Formula & Space group & Theory & Band gap temperature coefficient near 300 K at fixed lattice (r2SCAN phonons) [meV/K] \\
\hline
rock salt SrO & Fm-3m & r²SCAN & -0.390 \\
MnAlSi & I4mm & r²SCAN & -0.198 \\